rev-vdW-DF2 gives an ordered monolayer of the alkyne C14H26 (R-C≡CH → RCC* + ½ H2, R = dodecyl) on bare (0001)-oriented ruthenium surface (3.97 molecules per square nanometre, with 1 in the computational cell) (remark: this kind of calculation missed its lab check) a monolayer thickness (from the uncoated surface's top atom to the molecules', not counting H) of 12.4 Å. r²SCAN+rVV10 predicts that tetrakis(dimethylamido)hafnium adsorbed on a full inhibitor layer of benzotriazole (bound by benzotriazole + OH* → C6H4N3* + H2O; 2.1 per nm²), less one molecule per cell, on OH-terminated amorphous SiO₂ (4.1 OH nm⁻²) (A = 1.45 nm² per cell) (remark: not checked against measurements; one patch of a glass that a learned potential made; the reference layer relaxed to a lower form; the slab has a lower form) has a molecular adsorption energy (negative if bound) of -0.96 eV. optB88-vdW//rev-vdW-DF2 gives *HCOOH → *CHOH + *O on Mo(110) predosed with bromine to 5.3 atoms nm⁻² (in-plane cell area 1.12 nm²) (remark: the same calculation in rev-vdW-DF2 missed its lab check on clean surfaces' barriers; the barrier may be too high, as the path starts above the reactants' lowest state; any barrier to entering the layer is left out) an energy of the transition state relative to the gas-phase reactant of -0.71 eV. ωB97M-V/SMD//B3LYP-D4 gives HBr attack on a Ga(OH)₂(H₂O)-OGa(OH)₂(H₂O) cluster representing Ga₂O₃ with Ga–O bond rupture in aqueous medium (microsolvated by 3 additional H2O, c(preassociated etchant) = 1 mol/L, entering ligand first adds to the metal center) (remark: this method missed its lab check; in ωB97M-V/SMD it lies below a neighboring minimum, so is no barrier from that side; includes the metal's uptake of water; the metal may hold too few waters; forms with a further bridge, which can be much lower, were left out) a Gibbs energy of the first transition state relative to the separated reactants (Ga-Br forms, 25 °C) of -20.2 kJ/mol. r²SCAN+rVV10//rev-vdW-DF2 gives the dissociation of Mo(OH)N* into MoN* and OH* on Mo/N-terminated β-Mo₂N(001) (remark: the same calculation in rev-vdW-DF2 missed its lab check) an activation barrier from the adsorbed reactant of 1.39 eV. PBE0-D3(BJ)//ωB97X-D3(BJ) predicts that the gas-phase dissociative ionization e⁻ + AsCl2(NEtMe) → AsCl2 + NEtMe⁺ (rearranged) + 2 e⁻ (remark: not checked against measurements) has a thermochemical threshold energy at 0 K of 7.72 eV. r²SCAN-D4/SMD//B3LYP-D4 gives the aqueous-phase scission of the Si-O linkage by H₂PO₄⁻ in the Si(CH₃)₃-OSiH₃ cluster representing an organosilicate low-κ dielectric (adduct-free direct pathway, 1 M etchant, 3 added explicit waters) (remark: this method missed its lab check; the change with temperature is unreliable) a log10 of the Eyring rate per bond in s⁻¹ (80 °C, 1 mol/L of etchant) of -5.6 and a log10 of the Eyring rate per bond in s⁻¹ (160 °C, 1 mol/L of etchant) of -4.0. ωB97M-V//ωB97X-D3(BJ) gives the dissociation of an isolated SnOCl molecule into SnCl and O⁻ upon capture of a free electron (remark: not checked against measurements) a thermochemical threshold energy at 0 K of 1.90 eV. PBE0-D3(BJ)//ωB97X-D3(BJ) predicts that the gas-phase dissociative ionization e⁻ + nBuOH → nPr + CH2OH⁺ + 2 e⁻ (parent molecule: 1-butanol) has a thermochemical threshold energy at 0 K of 11.13 eV. PBEsol predicts that off-center Cl_Ta in hexagonal tantalum disilicide [P6₂22, #180] (remark: not checked against measurements) has a formation energy relative to that of Cl's most stable site (extreme Ta-rich limit, where a native defect costs no energy) of 4.77 eV, a formation energy relative to that of Cl's most stable site (extreme Si-rich limit, where a native defect costs no energy) of 0.00 eV and a formation energy relative to that of Cl's most stable site (chemical potentials midway between their two extremes) of 1.66 eV. rev-vdW-DF2//r²SCAN+rVV10 predicts that the removal of one surface atom as GeH(g) on initially bare Si0.5Ge0.5(100), with buckled dimers (p(2×2)), after adsorbing 1.6 HCl per nm² (1.23 nm² cell) (remark: not checked against measurements; an upper bound; one random arrangement of the alloy) has a removal energy (at the easiest site found, with any ligands taken from the surface) of 5.67 eV. transition-state theory on r²SCAN+rVV10 predicts that the reaction Si-N + NH3 → Si-NH2 + H-N of one molecule with one Si-N bond in amorphous SiOCN containing 11 atomic percent hydrogen (modeled as Si₄₀O₄₀N₁₈C₁₀H₁₄) (at one 1.75 Å bond picked for a low transition state and for a low product, with the attacked Si bonded to 2 O and 2 N, and the leaving N to 3 Si at angles of 125° and 126° to the bond) (remark: not checked against measurements; the glass is a bond-switching model; no tunnelling or back reaction) has a log10 of the prefactor in s⁻¹ (including the zero-point term, 900 °C) of 10.5. optB88-vdW//rev-vdW-DF2 predicts that the reaction POF3* → PF2O* + F* on Ir(111) (remark: not checked against measurements) has a reaction energy (each species adsorbed separately) of -0.62 eV. harmonic transition-state theory on optB88-vdW//rev-vdW-DF2 gives H₂* + Cl* → HCl* + H* on an Al-terminated RuAl(100) slab (remark: the same calculation in rev-vdW-DF2 missed its lab check on barriers; probably too high; only an estimate, as no saddle converged) a log10 of the forward rate constant in s⁻¹ (200 °C, per site at unit coverages) of -5.4, a log10 of the forward rate constant in s⁻¹ (300 °C, per site at unit coverages) of -2.5 and a log10 of the forward rate constant in s⁻¹ (400 °C, per site at unit coverages) of -0.5. r2SCAN gives an O atom (bonded to 2 In and 2 Zn at 1.91 to 2.12 Å) in amorphous In-Zn oxide (In:Zn = 1:1) (defect-free, quenched sample 1) (remark: such values missed their lab check; a learned potential made the glass) a quadrupole coupling C_Q of ¹⁷O of -1.54 MHz and a field-gradient asymmetry η of 0.66. ωB97M-V//ωB97X-D3(BJ) gives gaseous IrMe(CO) (name: carbonyl(methyl)iridium) (remark: not checked against measurements; includes a large, rough spin-orbit shift) an adiabatic electron affinity of 2.24 eV.